Computed values

At the transition-state theory on ωB97M-V//r2SCAN+rVV10 with a CCSD(T) cluster correction level, the etch step (*Si)Si(OH)3 + HF(g) → *SiH + SiF(OH)3(g) (HF breaking the last Si-Si back bond; once the site has reacted with 2 H2O) on (2×1)-reconstructed Si(100) carrying one H on every dimer atom (lateral cell area of 1.18 nm²) (remark: r2SCAN+rVV10 missed its lab check on barriers) shows a log10 of the pseudo-first-order rate constant in s⁻¹ per free site, from the gas at 1 Torr and 25 °C of -19.0, a log10 of the pseudo-first-order rate constant in s⁻¹ per free site, from the gas at 1 Torr and 250 °C of -9.7, a log10 of the pseudo-first-order rate constant in s⁻¹ per free site, from the gas at 1 Torr and 600 °C of -4.6, a log10(k/s⁻¹) from the adsorbed state at 25 °C of -15.0, a log10(k/s⁻¹) from the adsorbed state at 250 °C of -3.2 and a log10(k/s⁻¹) from the adsorbed state at 600 °C of 3.2.

According to transition-state theory on rev-vdW-DF2//r2SCAN+rVV10, the etch step (*O)3Si(OH) + H3PO4(g) → (*O)2Si(OH)(OPO(OH)2) + *OH (H3PO4 breaking the Si-O back bond) on α-cristobalite SiO2(101) with 4.9 single silanols per nm² (1.63 nm² cell) (remark: r2SCAN+rVV10 missed its lab check on barriers) has a common logarithm of the rate in s⁻¹ per empty site for crossing the barrier from the gas at 1 Torr and 250 °C of -2.2, a common logarithm of the rate in s⁻¹ per empty site for crossing the barrier from the gas at 1 Torr and 600 °C of -1.5, a log10(k/s⁻¹) for barrier crossing from the adsorbed state at 25 °C of -10.2, a log10(k/s⁻¹) for barrier crossing from the adsorbed state at 250 °C of -0.6 and a log10(k/s⁻¹) for barrier crossing from the adsorbed state at 600 °C of 4.5.